Computed values

amorphous InGaZnO₄ quenched at 270 K/ps, O atom (bonded to 2 In and 1 Ga; 1.85 Å from the defect) at an O vacancy holding two H (charge +2; as one H on metal and a hydroxyl; the missing O was bonded to 2 Ga and 1 Zn; nearest metals Ga at 1.8 Å, Zn at 1.9 Å, Ga at 2.4 Å, In at 2.8 Å and Zn at 3.6 Å) | HSE06 on r²SCAN geometries (remark: such values missed their lab check; a learned potential made the glass; includes a lasting rearrangement of the glass; the sign means little, as η is near 1) | C_Q(¹⁷O) 2.61 MHz